Computed values

Crystal	System	Theory	Electron affinity (EA) [eV]
TaGaOCl₄	free-standing 2D crystal	HLE17	6.7